We ran ωB97M-V//r²SCAN+rVV10 on the reaction PhPO3H2 → C6H6O3P* + H* (by O-H scission, opening one of the surface's Si-O bonds; PhPO3H2 = phenylphosphonic acid) on SiOCH model surface of methylated a-SiO2 (2.8 Si-CH3/nm², 1.4 OH/nm²) (simulation cell cross-section 1.45 nm²) (remark: r2SCAN+rVV10 missed its lab check on barriers; a lower path may exist; one patch of a glass that a learned potential made; the slab may have a lower form) and found that its activation barrier relative to the adsorbed state is 1.72 eV and its transition-state energy relative to the separated reactants is 0.26 eV.

When the reaction CCHCHCCHC* → CHCCHCHC* + C* on Rh(111) precovered with 4.0 CO per nm² (cell cross-section 1.01 nm^2) is calculated with harmonic transition-state theory on optB88-vdW//rev-vdW-DF2 (remark: the same calculation in rev-vdW-DF2 missed its lab check on clean surfaces' barriers), the log10 of the forward rate constant in s⁻¹ at 200 °C is 0.5, the log10 of the forward rate constant in s⁻¹ at 300 °C is 2.9, the log10 of the forward rate constant in s⁻¹ at 400 °C is 4.5 and the log₁₀(k_−1/s⁻¹), reverse step, per site with θ = 1 for each reacting adsorbate, T = 300 °C is 2.8.

When bis(diethylamino)silane adsorbed on a full inhibitor layer of aniline (bound by aniline → C6H6N* + ½ H2; 1.9 per nm²) on bare Ru(0001) slab (1.57 nm² periodic slab, gas held at 10 Pa) is calculated with transition-state theory on rev-vdW-DF2//r²SCAN+rVV10 (remark: not checked against measurements; with estimated vibrations), the log10(equilibrium coverage) of the molecularly adsorbed species at 250 °C, as a fraction of sites and with reactions neglected is 0.0.

When a substitutional chlorine impurity at the nitrogen site in wurtzite aluminum nitride (P63mc, #186) (charge q = 0, with off-site relaxation of Cl, n_def = 1×10²⁰ cm⁻³, T = 300 K, relaxation-time approx.) is calculated with PBEsol (partly with r²SCAN force constants) + T-matrix and Boltzmann transport (remark: the same calculation in r2SCAN missed its lab check; the change in the bonds probably reaches beyond the atoms calculated), the upper cutoff frequency for 50% of the cumulative phonon thermal conductivity is 5.1 THz and the phonon MFP Λ at κ_cum/κ_L = 50% is 52 nm.

We ran ωB97X-D3(BJ) on the insertion channel of the gas-phase SiCl2 + HfF4 reaction leading to Hf(SiCl2F)F3 and found that its entropy change of the reaction at 298 K and 1 bar is -145.9 J/(mol K) and its ΔZPE of reaction is 6.1 kJ mol⁻¹.

When a two-atom system of uncharged Ga and Ru in free space (spin treatment: unrestricted, state: lowest found) is calculated with scalar-relativistic r²SCAN, the spin-squared expectation value ⟨S²⟩ at 2.2 Å is 3.84.

When one H2O molecule on free-standing monolayer h-BN with a divacancy (noncovalently adsorbed) is calculated with r²SCAN+rVV10 (remark: the molecule can also react with the sheet), the longest O-H bond length in the molecule is 0.969 Å, the maximum atomic displacement Δr_max within the membrane is 0.04 Å and the total spin magnetic moment is 0.00 Bohr magnetons.

We ran r²SCAN ΔSCF on HSE06 geometries on an O atom (bonded to 2 Si at 1.70 to 1.74 Å and 1 Hf at 2.27 Å; 3.7 Å from the defect's centre; 0.1 Å into the amorphous HfO2 from the interface) at an O vacancy (charge +2; 3.1 Å into the amorphous SiO2 from the interface) in a stack of amorphous HfO2/amorphous SiO2 heterostructure (remark: atoms' shifts narrowly missed their lab check; one small model of the interface; includes a wider rearrangement of the stack) and found that its O 1s CLS vs. mean BE inside defect-free a-HfO2 is 2.65 eV.